1. HgFe2Se4 (space group I-42m): r2SCAN+rVV10 (remark: the magnetic order is undecided) net magnetic moment μ 0.00 μB/atom
2. Sr2MnRuGe2 (space group P4/nmm): r²SCAN net magnetic moment μ 0.00 μB/atom
3. FeAlTiO5 (space group Cmc21): r2SCAN+U net magnetic moment μ 0.00 μB/atom
4. Cr(OH)2 (space group C2/m): r²SCAN net magnetic moment μ 0.00 μB/atom
5. Cs2MgSe2 (space group Ibam): HSEsol net magnetic moment μ 0.00 μB/atom
6. EuNi12B6 (space group R-3m): r²SCAN net magnetic moment μ 0.00 μB/atom
7. Sm12Sc14Pt7 (space group Fm-3): r²SCAN (remark: 4f moments left out; the magnetic order is undecided) net magnetic moment μ 0.11 μB/atom
8. Cs3TlTeS (space group P-1): GGA-PBE net magnetic moment μ 0.00 μB/atom
9. CuGe (space group P63/mmc): r2SCAN+rVV10 net magnetic moment μ 0.00 μB/atom
10. AgAlSi2As4 (space group I-4): r2SCAN+rVV10 net magnetic moment μ 0.00 μB/atom
11. KSrP (space group P63/mmc): LAK net magnetic moment μ 0.00 μB/atom
12. Pb2MgF6 (space group I4/mmm): HSE net magnetic moment μ 0.00 μB/atom
13. Li9Sm3Tl4 (space group C2): GGA-PBEsol (remark: 4f moments left out) net magnetic moment μ 0.00 μB/atom
14. BaBe2N2 (space group I4/mcm): HSE net magnetic moment μ 0.00 μB/atom
15. Na2PbI4 (space group I4/mmm): r2SCAN+rVV10 net magnetic moment μ 0.00 μB/atom
16. ZnGaTiN3 (space group R3m): r²SCAN net magnetic moment μ 0.00 μB/atom
17. spinel MnSc2S4: GGA-PBE net magnetic moment μ 0.00 μB/atom
18. RbInH (space group R-3m): HSE net magnetic moment μ 0.00 μB/atom
19. LiGaBr3 (space group P21/m): r2SCAN+rVV10 net magnetic moment μ 0.00 μB/atom
20. CsBaI3 (space group Pnma): r2SCAN+rVV10 net magnetic moment μ 0.00 μB/atom
21. Co2BO4 (space group Imma): r2SCAN+U net magnetic moment μ 1.00 μB/atom
22. B2 LuAu: r²SCAN net magnetic moment μ 0.00 μB/atom
23. Cs6Cr5S8 (space group Cm): r²SCAN net magnetic moment μ 0.00 μB/atom
24. HfB12 (space group Fm-3m): r²SCAN net magnetic moment μ 0.00 μB/atom
25. Sr3Ni (space group Pnma): r²SCAN net magnetic moment μ 0.00 μB/atom
26. Ho5Tl4 (space group P63/mcm): GGA-PBE (remark: 4f moments left out) net magnetic moment μ 0.00 μB/atom
27. Li10Fe9O19 (space group P-1): r2SCAN+U net magnetic moment μ 0.00 μB/atom
28. Li2CuF4 (space group C2/c): r²SCAN net magnetic moment μ 0.00 μB/atom
29. Sr2NiMoO6 (space group I4/m): GGA-PBE net magnetic moment μ 0.00 μB/atom
30. V3B4P (space group P-6m2): GGA-PBE net magnetic moment μ 0.00 μB/atom
31. MnCo2Te (space group Fm-3m): r²SCAN net magnetic moment μ 1.71 μB/atom
32. CsLiMg2Bi2 (space group P4/nmm): HSEsol net magnetic moment μ 0.00 μB/atom